DFT results

* 3C-SiC: DFT-PBEsol (remark: doubtful: it includes the strain energy of another functional's geometry) energy relative to the P3m1 phase 0.23 meV/atom